DFT results

* GaAs:Ti (F-43m, N_Ti = 6.9×10²⁰ cm⁻³, 3.12% of Ga sites), non-SOC calculation, ordered array of charge-neutral dopants, undoped r2SCAN cell parameters, dopant point group -42m: DFT (r2SCAN) (remark: not checked against measurements; another form is close in energy, and other methods may prefer it) calculated mean energy of the lowest majority-spin Ti d level in the gap above the valence band edge 0.52 eV, calculated bottom of the lowest majority-spin Ti d level in the gap (above the valence band edge) 0.46 eV, calculated upper bound of the lowest majority-spin Ti d level within the band gap, measured from the VBM 0.54 eV, percentage occupation of the lowest majority-spin Ti d-derived level in the band gap 100 %, share on Ti of the lowest majority-spin Ti d level in the gap 80 %